Simulation summary

A Mo atom occupying a P lattice site (Mo_P) (site 2 of 2) in CaN4P2 (Cc, monoclinic) (1 in every 8 substituted) was studied in HSE06 hybrid DFT, where its lattice constant a equals 7.202 Å, its lattice constant b equals 11.83 Å, its lattice constant c equals 5.338 Å, its mean distance from the doped site to its 4 nearest neighbours equals 1.877 Å and its change in volume per atom equals 5.997 %.

A Zn atom occupying an Ag lattice site (Zn_Ag) (5-fold site) in Ag3Al4InLa2 (P-4m2, tetragonal) (1 in every 12 substituted) was studied in r2SCAN meta-GGA, where its lattice constant a equals 4.447 Å, its lattice constant c equals 11.00 Å, its mean distance from the doped site to its 5 nearest neighbours equals 2.569 Å and its change in volume per atom equals -0.460 %.

Within r2SCAN meta-GGA, a Na atom occupying a Zr lattice site (Na_Zr) in SnTiZr (P4/nmm, tetragonal) (1 in every 8 substituted) is found to have a lattice constant a of 4.079 Å, a lattice constant c of 7.665 Å, a mean distance from the doped site to its 5 nearest neighbours of 2.971 Å and a change in volume per atom of 1.394 %.

AlAs4GaIn2 (R3m, rhombohedral) was studied in r2SCAN meta-GGA, where its lattice constant a equals 4.163 Å and its lattice constant c equals 40.98 Å.

Within DFT (PBEsol), a film, in (100) orientation, of InPr2Pt2 (~8 Å thick) is found to have a lattice constant a of 3.755 Å, a lattice constant b of 7.705 Å, a mean distance to the nearest neighbour of 2.857 Å and a height between the outermost atoms of 6.377 Å.

A Br atom occupying a S lattice site (Br_S) (site 3 of 6) in Hg2S3TeZn2 (Pm, monoclinic) (1 in every 12 substituted) was studied in r2SCAN meta-GGA, where its lattice constant a equals 7.212 Å, its lattice constant b equals 4.112 Å, its lattice constant c equals 13.75 Å, its mean distance from the doped site to its 4 nearest neighbours equals 2.961 Å and its change in volume per atom equals 2.739 %.

A Zn atom occupying a Pt lattice site (Zn_Pt) in Pd2PtRu3Si3 (Pm, monoclinic) (1 in every 4 substituted) was studied in r2SCAN meta-GGA, where its lattice constant a equals 6.147 Å, its lattice constant b equals 3.737 Å, its lattice constant c equals 6.076 Å, its mean distance from the doped site to its 12 nearest neighbours equals 2.666 Å and its change in volume per atom equals -0.323 %.

Within r2SCAN meta-GGA, In substituting for Zn (7-fold site) in La2Zn6Ge3 (P-62m) (1 in 18) is found to have a lattice constant a of 7.726 Å, a lattice constant c of 4.138 Å, a mean distance from the doped site to its 7 nearest neighbours of 2.827 Å and a change in volume per atom of 1.464 %.